Simulation summary

Crystal	Symmetry	System	Theory	Result
Rb2InLuS4	P2/m	on the lattice of Rb2InScS4	DFT (PBEsol)	low-frequency dielectric constant 12.7
Ni4ZnSb	C2/m	-	DFT (r2SCAN)	wavenumber of the lowest-lying optical phonon at the Brillouin zone centre (negative if imaginary) 60.11 cm-1